Calculated properties

RaRuO3 in Pm-3m was studied in DFT-r2SCAN, where its shear modulus G equals 96 GPa and its tensile modulus equals 241 GPa.

Within DFT-r2SCAN, Mo2Mn3Si in P63/mmc is found to have a shear modulus G of 123 GPa and a tensile modulus of 304 GPa.

Cs5CuGaSb3 in R3m was studied in r2SCAN+rVV10, where its magnetization M equals 0.00 Bohr magnetons per atom.

a Li4NiCuN2(10-10) slab in P-3m1 was studied in DFT-r2SCAN, where its electron work function equals 2.09 eV.

Within DFT-r2SCAN, CuSi2N3 in Imm2 is found to have a bulk elastic modulus of 226 GPa.

CuCoAsO5 in P-1 was studied in r2SCAN+U+rVV10, where its formation energy equals -1.17 eV/atom.

Within DFT-r2SCAN, LaGaAl in P-6m2 is found to have a magnetization M of 0.00 Bohr magnetons per atom.

MnAl5 in P-62m was studied in DFT-r2SCAN, where its shear modulus G equals 57 GPa and its tensile modulus equals 138 GPa.

Within r2SCAN+rVV10, FeSnSe3 in P21/m is found to have a formation energy of -0.37 eV/atom.

La2FeS4 in P2/c was studied in r2SCAN+rVV10, where its cell volume per atom equals 24.5 Å3/atom.

YCoGa in Pnma was studied in DFT-r2SCAN, where its ρ equals 6.62 g/cm^3, its energy relative to competing phases equals 52 meV/atom, its cohesive energy Ec equals 4.35 eV/atom and its total DOS at the Fermi energy equals 0.59 per eV per atom.

When V2Si (phase not stated) is measured, the density is 5.48 g/cm³ (288 to 298 K). Within DFT-r2SCAN, V2Si in I4/mcm is found to have a ρ of 5.49 g/cm^3, a cohesive energy Ec of 5.14 eV/atom and a total DOS at the Fermi energy of 0.824 per eV per atom.

Within a fit to the RPA's screening (on r2SCAN's bands), Cs10MnGa9O20(OH)4 in P1 is found to have a range-separation parameter of 1.31 Å⁻¹.

TiSbCO5 in C2/m was studied in r2SCAN+U+rVV10, where its ρ equals 4.45 g/cm^3 and its energy relative to competing phases equals 79 meV/atom.

Within DFT-r2SCAN, Ni3SiH in Pm-3m is found to have a bulk elastic modulus of 229 GPa.

Within r2SCAN+rVV10, Sb2SiS6 in P-31c is found to have a cell volume per atom of 22.2 Å3/atom.